Computed values

Crystal & Space group & Method & G-modulus [GPa] & Modulus of elasticity in tension [GPa] \\
\hline
Sr$_{20}$Ta$_8$O$_{39}$ & P1, #1 & r²SCAN & 53 & 137 \\
MnGaF$_5$ & C2/c, #15 & r²SCAN & 36 & 94 \\
NaPt$_4$S$_8$ & R$\bar{3}$m, #166 & r²SCAN & 12 & 33 \\
BaGaAlS$_4$ & P4/nbm, #125 & r²SCAN & 20 & 50 \\
CaFe$_4$Al$_8$ & I4/mmm, #139 & r²SCAN & 81 & 192 \\
Zr$_5$Ga$_2$C$_3$ & R$\bar{3}$m, #166 & GGA-PBEsol & 103 & 250 \\
WC-type ZrSe & - & r2SCAN+rVV10 & 80 & 199 \\
Sc$_2$TeSe & R3m, #160 & r²SCAN & 47 & 117 \\
ZrMnAs & Pnma, #62 & r2SCAN+rVV10 & 75 & 186 \\
Mo$_4$O$_4$(PO$_4$)$_5$ & Cc, #9 & r2SCAN+U & 31 & 79 \\
Sr$_3$AlGe$_2$ & Pnma, #62 & r²SCAN & 24 & 58 \\
CuHg$_2$GaSe$_4$ & I$\bar{4}$2m, #121 & r2SCAN+rVV10 & 19 & 51 \\
VCr$_2$B$_4$ & Immm, #71 & r²SCAN & 222 & 502 \\
Mg3ZnFe4P16O48 & P2 & r2SCAN+U & 41 & 103 \\
NpO$_2$F$_2$ (neptunyl difluoride) & R$\bar{3}$m, #166 & r2SCAN+rVV10 & 20 & 51 \\
CdRuTe$_4$ & P2/m, #10 & r²SCAN & 18 & 47 \\